Calculated properties

* H2 adsorbed on low-cristobalite SiO2(101) with a surface Si–CH3 density of 4.9 nm⁻², coverage 0.61 × 10¹⁴ cm⁻², molecular state: ωB97M-V//r²SCAN+rVV10 (remark: not checked against measurements) adsorption energy E_ads (negative = exothermic) -0.07 eV